crystal, space group, system, method, remark, result, experiment
monoclinic Ag2HgSiS3Se, Cm, -, PBEsol, -, lowest optical phonon frequency at Γ (imaginary shown as negative) 21.06 1/cm, -
orthorhombic GaAlAs2, Pmm2, -, PBEsol, -, cell volume per atom 22.8 Å3/atom, -
monoclinic In3Al3Se2Te4, Cm, "biaxial ε∥ = -0.5%, (001) plane", HSE06+D3, -, calculated lowest direct band-gap energy E_dir 1.932 eV; strain energy Es 0.242 meV atom⁻¹; average in-plane stress (tensile positive) -0.234 GPa, -
rhombohedral Co2In2Cu, R3m, -, vdW-DF2, doubtful: it includes the strain energy of another functional's geometry, ΔHf 0.57 eV per atom, -
YCr4Cu3O12, Im-3, -, r²SCAN+rVV10, doubtful, cell volume per atom 9.4 Å3/atom, -
tetragonal EuMg2Au2, I4/mmm, -, r2SCAN, -, ΔHf -0.69 eV per atom, -
NbZr2N, Immm, -, LDA, -, density of states N(E) averaged over approximately EF ± 0.2 eV 0.710 states/eV per atom; avg. Fermi velocity vF 2.666 10⁵ m/s, -
tetragonal Fe4CoMn4, I4/mmm, -, SevenNet-l3i5 (machine-learned potential), -, lowest optical phonon frequency at Γ (imaginary shown as negative) 145.9 1/cm, -
CdBiAsO5, P-1, "+3% biaxial strain in the (001) plane, other dimensions held", HSE06, -, calculated VBM–CBM gap 4.45 eV, -
tetragonal Hf4WN4, I4/m, -, BEEF-vdW, -, density of states N(E) averaged over approximately EF ± 0.2 eV 0.182 states/eV per atom, -
tetragonal Sc3IrZn2, P4/mmm, -, AM05+SOC, -, density of states N(E) averaged over approximately EF ± 0.2 eV 0.724 states/eV per atom, -
pyrochlore Lu2Ru2O7, -, -, r2SCAN, -, lattice parameter a 10.07 angstrom; ρ 8.629 g/cm^3; average nearest-neighbor distance 2.047 angstrom, a = 10.103 Å (pyrochlore)
tetragonal Ta4RhSi, I422, -, LDA, -, ΔHf -0.44 eV per atom, -
AgNi3Sn3, Cm, -, PET-OMat-S (machine-learned potential), -, cell volume per atom 17.7 Å3/atom, -
MoCoGe, Pnma, at 6 GPa, optB88-vdW, -, density of states N(E) averaged over approximately EF ± 0.4 eV 0.890 states/eV per atom, -
monoclinic InGa3Al4N2P6, Cm, -, PBEsol, -, cell volume per atom 18.7 Å3/atom, -